{"formula": "CdPb2S3", "sg": "Immm, #71", "case": "(001) plane strained biaxially by +1.6%", "xc": "hybrid DFT (HSE06)", "calculated band gap [eV]": 1.16}
{"formula": "Pd2Ag2Al", "sg": "Fmmm, #69", "xc": "PET-OMAD-S (machine-learned potential)", "volume [Å³/atom]": 15.1}
{"formula": "aluminium niobate", "sg": "P21/c, #14", "case": "in the ScNbO4 lattice", "xc": "DFT (r2SCAN)", "lowest optical phonon at the zone centre (negative if imaginary) [cm⁻¹]": -205.3, "mean electronic relative permittivity": 5.034, "long-wavelength refractive index (mean over directions)": 2.244}
{"formula": "Sc2Ni2GeSi", "sg": "P-6m2, #187", "xc": "DFT (PBEsol)", "density [g/cm³]": 5.739, "mean distance to the nearest neighbour [Å]": 2.500, "lattice constant a [Å]": 4.062, "lattice constant c [Å]": 6.238, "mean distance from the Sc site to its 12 nearest neighbours [Å]": 2.816}
{"formula": "ZrVPb", "sg": "I4/mmm", "xc": "r²SCAN+SOC", "volume [Å³/atom]": 20.3}
{"formula": "Pt3GeSi2", "sg": "C222, #21", "xc": "hybrid DFT (HSE06)", "remark": "doubtful", "calculated band gap [eV]": 0.00}
{"formula": "MgGeS2", "sg": "R-3m", "xc": "PET-OMat-S (machine-learned potential)", "volume [Å³/atom]": 19.2}
{"formula": "Sr2LaFeO6", "sg": "Fm-3m", "xc": "hybrid DFT (HSE06)", "remark": "not the ground state; doubtful: two programs disagree under PBEsol", "calculated band gap [eV]": 2.34}
{"formula": "Zr6CN5", "sg": "P-31m, #162", "case": "in the Nb6CN5 lattice", "xc": "rSCAN", "calculated band gap [eV]": 0.00}
{"formula": "CoIrGe2", "sg": "Pmn21, #31", "case": "uniaxially strained by +1% along [010]", "xc": "DFT (PBEsol)", "density of states within about 0.2 eV of the Fermi level [states/eV per atom]": 0.761, "energy relative to the unstrained cell [meV/atom]": 0.505, "uniaxial stress, positive in tension [GPa]": 1.173}
{"formula": "In4Si3GeO14", "sg": "P1, #1", "xc": "hybrid DFT (HSE06)", "density [g/cm³]": 5.227, "mean distance to the nearest neighbour [Å]": 1.731, "lattice constant a [Å]": 4.768, "lattice constant b [Å]": 5.434, "lattice constant c [Å]": 10.38, "mean distance from Si to its 4 nearest neighbours [Å]": 1.627}
{"formula": "Ti2Rh2CoNi3", "sg": "Fmmm, #69", "xc": "DFT (r2SCAN)", "calculated band gap [eV]": 0.00}